DFT results

WRu2Zn (P4/mmm) was studied in r2SCAN, where its C11 equals 338 GPa, its C12 equals 250 GPa, its C13 equals 184 GPa, its C33 equals 345 GPa, its C44 equals 118 GPa and its C66 equals 159 GPa.
Ca7Sb3N2 (Cmmm) was studied in r2SCAN, where its ρλ along the worst axis equals 104 ×10⁻¹⁶ Ω m².